Relaxed structures from a DFT study of the reaction H* + H* → H2(g) (recombinative desorption) at two top atoms that face each other across a trough (In-H and P-H) on otherwise clean InP(110)

They can include metastable forms and reference structures, such as a clean host or a free molecule. Learned potentials proposed many of the starting structures, and made any amorphous part.

A slab (H14In30P30), relaxed in r2SCAN+rVV10 with the first 24 atoms held:
74
Lattice="12.4857 0 0 0 11.7716 0 0 0 25" pbc="T T F"
H 0 1.01 6
H 4.162 1.01 6
H 8.324 1.01 6
H 0 6.896 6
H 4.162 6.896 6
H 8.324 6.896 6
H 2.081 3.589 6.261
H 6.243 3.589 6.261
H 10.405 3.589 6.261
H 2.081 9.475 6.261
H 6.243 9.475 6.261
H 10.405 9.475 6.261
In 0 0 7.429
In 4.162 0 7.429
In 8.324 0 7.429
P 2.081 4.414 7.429
P 6.243 4.414 7.429
P 10.405 4.414 7.429
In 0 5.886 7.429
In 4.162 5.886 7.429
In 8.324 5.886 7.429
P 2.081 10.3 7.429
P 6.243 10.3 7.429
P 10.405 10.3 7.429
P 0 1.397 9.527
P 4.164 1.399 9.525
P 8.325 1.388 9.532
In 2.081 2.875 9.488
In 6.25 2.872 9.481
In 10.401 2.87 9.48
P 0 7.272 9.542
P 4.164 7.259 9.545
P 8.322 7.281 9.533
In 2.09 8.733 9.455
In 6.232 8.746 9.478
In 10.406 8.747 9.479
P 2.083 4.306 11.601
P 6.255 4.315 11.581
P 10.395 4.318 11.585
In 0 5.786 11.598
In 4.17 5.786 11.621
In 8.322 5.81 11.593
P 2.082 10.2 11.552
P 6.248 10.178 11.601
P 10.399 10.182 11.603
In 4.177 11.667 11.554
In 8.32 11.677 11.582
In 12.475 11.667 11.557
P 0.014 1.446 13.6
P 4.174 1.438 13.604
In 2.13 8.633 13.578
P 8.296 1.408 13.653
In 10.381 2.883 13.73
P 4.176 7.181 13.729
P -0.001 7.252 13.713
P 8.314 7.263 13.712
In 6.201 8.707 13.734
In 10.4 8.722 13.738
In 2.116 2.949 13.804
In 6.229 2.961 13.774
In 8.319 11.299 15.307
In 4.408 11.412 15.291
In 12.264 11.408 15.272
In 0.033 5.325 15.381
In 8.284 5.347 15.383
P 2.093 10.339 15.568
In 4.156 5.707 15.887
P 2.114 4.13 16.012
P 6.201 4.142 15.993
P 10.397 4.122 15.965
P 6.286 9.991 16.003
P 10.37 10.01 16
H 2.097 9.468 16.685
H 4.12 6.868 17.185
